Computed values

an O vacancy near the interface of HfO2/SiO2 on Si(001) (model 2), 2.0 Å into the amorphous HfO2 from interface 3, the second interface of SiO2 with HfO2, at a site bonded to 3 Hf; HSE06 (remark: one site in one model; one charge is only metastable; the defect moves or rebonds away from this site; a nearby site is lower; a lower state of another sort isn't counted; a lower structure may be missing; this method missed its lab check); transition level above valence band of Si (+2/+1): 2.97 eV; transition level below conduction band of Si (+2/+1): -1.84 eV; transition level above valence band of amorphous HfO2 (+2/+1): 5.86 eV; transition level below conduction band of amorphous HfO2 (+2/+1): -0.31 eV; transition level above valence band of amorphous SiO2 (+2/+1): 6.55 eV; transition level below conduction band of amorphous SiO2 (+2/+1): 0.92 eV
complex of hydrogen with silicon-site boron close to where Si4O5N2 meets (001)-oriented Si, 1.1 Å on the silicon side of interface no. 1; HSE06 (remark: one site in one model; one charge is only metastable; this method missed its lab check); transition level above valence band of Si (+2/0): -0.26 eV
a Si vacancy near the interface of Al2O3 on Si(001), 8.6 Å into the Si from interface 1, the upper (001) face of Si against Al2O3, at a site bonded to 4 Si; HISS (remark: one site in one model; a nearby site is lower; a lower state of another sort isn't counted; the same calculation in HSE06 missed its lab check); transition level above valence band of Si (+1/0): 0.52 eV
an O vacancy with added F near the interface of SiO2 on Si(001) (model 3), 5.6 Å into the amorphous SiO2 from interface 1; HSE06 (remark: one site in one model; this method missed its lab check); transition level above valence band of Si (+1/0): 1.02 eV
H interstitial near the interfaces of Hf0.5Zr0.5O2 on SiO2 on Si(001), 3.1 Å into the amorphous Hf0.5Zr0.5O2 from interface 2, the first interface of SiO2 with Hf0.5Zr0.5O2, bonded to 1 O at charge +1, bonded to 2 Hf + 1 Zr at charge -1; HSE06 (remark: one site in one model; a metastable level; the H stays a proton, with its electrons on the stack's own atoms; this method missed its lab check); transition level above valence band of Si (0/-1): 0.73 eV; transition level below conduction band of Si (0/-1): 0.39 eV; transition level above valence band of amorphous SiO2 (0/-1): 4.21 eV; transition level below conduction band of amorphous SiO2 (0/-1): 3.27 eV; transition level above valence band of amorphous Hf0.5Zr0.5O2 (0/-1): 3.88 eV; transition level below conduction band of amorphous Hf0.5Zr0.5O2 (0/-1): 1.43 eV
B on Si's site near the interface of HfO2 on Si(001), 0.0 Å into the amorphous HfO2 from interface 1, the upper (001) face of Si against HfO2; HSE06 (remark: one site in one model; a metastable level; this method missed its lab check); transition level above valence band of Si (0/-1): 0.40 eV